Simulation summary

r²SCAN predicts that Hf3PdAu2Al3 (No. 189) has a position of the reflectivity dip of 480 nm and a reflectivity at the dip of 48 %.